Computed values

GaSe, neutral Ga vacancy in a sheet, 36-atom cell | DFT (PBEsol) | vacuum work function: 5.68 eV
intermetallic W₂PtPd₃, film with its surfaces parallel to the (110) planes, thickness ≈ 9 Å, indices referred to the ordered cell, Ag substituted for the outermost Pd | optB86b-vdW | vacuum work function: 5.14 eV
intermetallic La₃ZnIn₂ in P4/mmm, #123, (101) surface, film thickness 10.8 Å | HSE06 hybrid DFT | vacuum work function: 3.10 eV
WReS₃Se in Cm, #8, nanosheet, number of layers: 3 | MS-PBEl (remark: doubtful) | vacuum work function: 3.89 eV